First-principles data

Compound & Space group & Functional & Band center of the strongest IR absorption [cm^-1] & Absolute infrared intensity of the most intense band [km/mol] & Summed IR intensity ΣI_IR [km/mol] & Frequency of the highest polar LO mode [cm^-1] & experiment \\
\hline
CaFeV(P2O7)2 & P1 & r2SCAN+U and HSE06 & 1128 & 2028 & 19353 & 1283 & - \\
orthorhombic silver potassium carbonate & Pcca & DFT-r2SCAN & 1474 & 1383 & 3235 & 1559 & - \\
monoclinic CaBi$_{2}$RuO$_{6}$ (calcium bismuth ruthenium oxide) & C2 & r2SCAN and HSE06 & 384 & 1564 & 9130 & 643 & - \\
orthorhombic Mg$_{2}$InNbN$_{4}$ (magnesium indium niobium nitride) & Pmn2$_{1}$ & DFT-r2SCAN & 627 & 2547 & 8803 & 806 & - \\
monoclinic Sr$_{2}$Ni(PO$_{4}$)$_{2}$ & P2$_{1}$/c & r2SCAN+U and HSE06 & 1023 & 730 & 7467 & 1158 & - \\
Cs2UBr6 & Fm-3m & r2SCAN+U and HSE06 & 187 & 409 & 561 & 205 & - \\
SbO(SO4) & P-1 & DFT-r2SCAN & 1146 & 1631 & 7292 & 1262 & - \\
cubic Co$_{4}$SnSe$_{8}$ (cobalt tin selenide) & F$\bar{4}$3m & DFT-r2SCAN & 273 & 277 & 517 & 281 & - \\
β-titanium(III) bromide & - & r2SCAN+U+rVV10 and HSE06 & 200 & 500 & 772 & 316 & - \\
γ-silver monoiodide & - & r2SCAN+rVV10 and r2SCAN & 104 & 72.3 & 72.3 & 120 & AgI (β, P63mc): zone-centre LO phonon = 124 cm⁻¹ (single crystal, 80 K, A1, Raman) \\
InSiSe3 & C2/m & r2SCAN+rVV10 and r2SCAN & 315 & 433 & 1339 & 463 & - \\
trigonal Sr$_{3}$TeS$_{2}$ & P$\bar{3}$m1 & r2SCAN+rVV10 and r2SCAN & 178 & 1060 & 1781 & 267 & - \\
hexagonal K$_{6}$MnS$_{4}$ (potassium manganese sulfide) & P6$_{3}$mc & r2SCAN+rVV10 and HSE06 & 183 & 566 & 2045 & 296 & - \\
KLaS2 & R-3m & r2SCAN+rVV10 and r2SCAN & 174 & 1212 & 1517 & 294 & - \\
K2PaF7 & C2/c & DFT-r2SCAN & 410 & 581 & 2642 & 543 & - \\
Sn2GeF6 & P-1 & DFT-r2SCAN & 360 & 619 & 3565 & 555 & - \\
magnesium aluminium oxide spinel & Fd$\bar{3}$m & DFT-r2SCAN & 477 & 3705 & 4882 & 855 & - \\
K2Hg2(SO3)Cl4 & P21/m & DFT-r2SCAN & 1001 & 670 & 3496 & 1195 & - \\
monoclinic YAu$_{2}$(SO$_{4}$)$_{4}$ & C2/m & r2SCAN and HSE06 & 1129 & 4230 & 17940 & 1285 & - \\
orthorhombic Ca$_{3}$Te$_{2}$Se & Immm & r2SCAN+rVV10 and r2SCAN & 168 & 474 & 1680 & 242 & - \\
trigonal LaRhSbO$_{6}$ & P312 & PBEsol+U & 482 & 2392 & 7114 & 668 & - \\
orthorhombic barium carbonate & Pnma & DFT-r2SCAN & 1430 & 1250 & 3126 & 1532 & - \\
monoclinic SrHfV$_{2}$O$_{8}$ (strontium hafnium vanadium oxide) & C2/m & DFT-r2SCAN & 703 & 3914 & 12760 & 995 & - \\
Ca4Al6O12Te & I-43m & DFT-r2SCAN & 844 & 6357 & 13725 & 913 & - \\
trigonal Co$_{4}$Nb$_{2}$O$_{9}$ (cobalt niobium oxide) & P$\bar{3}$c1 & r2SCAN+U and HSE06 & 566 & 4633 & 15148 & 769 & - \\
MgH4C4O6 & I222 & DFT-r2SCAN & 3529 & 1927 & 7145 & 3570 & - \\
cubic barium zinc tungstate & Fm$\bar{3}$m & DFT-r2SCAN & 299 & 3875 & 10484 & 699 & - \\
cubic Ca$_{6}$NbO$_{8}$ (calcium niobium oxide) & Fm$\bar{3}$m & PBEsol+U & 292 & 5873 & 10887 & 583 & - \\
monoclinic Ca$_{2}$CrNbO$_{6}$ (calcium chromium niobium oxide) & P2$_{1}$/c & r2SCAN+U and HSE06 & 557 & 1601 & 13368 & 790 & - \\
orthorhombic aluminium orthovanadate & C222$_{1}$ & DFT-r2SCAN & 912 & 1891 & 6839 & 1084 & - \\
trigonal Ba$_{3}$Ge$_{6}$O$_{9}$N$_{4}$ & P3 & DFT-r2SCAN & 735 & 4494 & 14551 & 892 & - \\
olivine-type Mg$_{2}$SnSe$_{4}$ & - & r2SCAN+rVV10 and r2SCAN & 233 & 358 & 2223 & 321 & - \\